Calculated properties

Crystal, Symmetry, Case, Functional, Remark, Surface energy [J m⁻²]
tetragonal BiCaIO₂ (1 0 0), I4mm, 6.0-Å-thick slab, HSE06, -, 0.77
tetragonal LaMgSn (1 0 0), I4/mmm, 9.1-Å-thick slab, SOGGA, doubtful: it includes the strain energy of another functional's geometry, 1.16
cubic CmPd₃ (1 1 1), Pm3̄m, 4.7-Å-thick slab, HSE06, not the ground state; doubtful: it includes the strain energy of another functional's geometry, 1.23
tetragonal Al₂MoRh₃ (1 1 0), P4/mmm, 4.0-Å-thick slab, r2SCAN, -, 2.38